Simulation summary

Calculations on the gas-phase ligand exchange Ti(CH3)2Cp2 + AlCl3 → Ti(CH3)2CpCl + AlCpCl2 with PW6B95-D3(BJ)//ωB97X-D3(BJ) (remark: not checked against measurements; a lower saddle may exist) yield a transition-state enthalpy at 298 K (relative to the separated reactants, singlet path, step 2 of 2) of 13.4 kJ/mol.

With PBE0-D3(BJ)//ωB97X-D3(BJ), we obtain for the gas-phase ligand exchange Ni(CH2CHCH2)Cp + SiH2I2 → NiCpI + SiH2ICH2CHCH2 (remark: not checked against measurements; part of the path wasn't followed, so the barrier may be higher) a transition-state enthalpy at 298 K (relative to the separated reactants, singlet path, step 1 of 2) of 76.1 kJ/mol.

Calculations on the vapor-phase ligand metathesis of HfF4 with SnCl4 giving HfClF3 and SnCl3F with PW6B95-D3(BJ)//ωB97X-D3(BJ) (remark: not checked against measurements) yield a transition-state enthalpy at 298 K (relative to the separated reactants, singlet path, step 1 of 2) of -10.0 kJ/mol.

With PBE0-D3(BJ)//ωB97X-D3(BJ), we obtain for the gas-phase ligand exchange Ta(N(CH3)2)5 + SiH2Cl2 → Ta(N(CH3)2)4Cl + SiH2ClN(CH3)2 (remark: not checked against measurements) a transition-state enthalpy at 298 K (relative to the separated reactants, singlet path, step 2 of 2) of -17.3 kJ/mol.

Calculations on the gas-phase protolysis WH2Cp2 + PH3 → WH2(PH2)Cp + CpH with ωB97M-V//ωB97X-D3(BJ) (remark: this method missed its lab check on activation energies) yield a transition-state enthalpy at 298 K (relative to the separated reactants, singlet path, step 2 of 2) of 188.9 kJ/mol.

With r²SCAN-D4//ωB97X-D3(BJ), we obtain for the vapor-phase ligand metathesis of MoH(O)2Br with AlH3 giving MoH2(O)2 and AlH2Br (remark: not checked against measurements) a transition-state enthalpy at 298 K (relative to the separated reactants, singlet path, step 2 of 2) of -121.8 kJ/mol.

With r²SCAN-D4//ωB97X-D3(BJ), we obtain for the gas-phase ligand exchange Rh(Me-amd)(CO)2 + AlCl3 → RhCl(CO)2 + Al(Me-amd)Cl2 (Me-amd: N,N'-dimethylacetamidinate) (remark: not checked against measurements) a transition-state enthalpy at 298 K (relative to the separated reactants, singlet path, step 2 of 2) of -103.2 kJ/mol.